{"compound": "amorphous InGaZnO4 cooled from the melt at 3 K/ps", "system": "O atom (bonded to 1 In and 2 Ga; 3.67 Å from the defect) at an O vacancy (charge +2; the missing O was bonded to 1 In, 1 Ga and 2 Zn; nearest metals Zn at 2.1 Å, Zn at 2.3 Å, In at 2.5 Å, Zn at 3.0 Å and Ga at 3.1 Å)", "method": "r²SCAN", "remark": "not checked against measurements; a learned potential made the glass; includes a lasting rearrangement of the glass; without the cell's charged background, about 0.2 eV higher per unit of positive charge; with the core hole its sign may differ", "initial-state contribution to the O 1s binding energy shift from the average over O atoms in the defect-free film [eV]": -0.23, "defect-induced initial-state shift in the O 1s binding energy of the same atom [eV]": -0.45}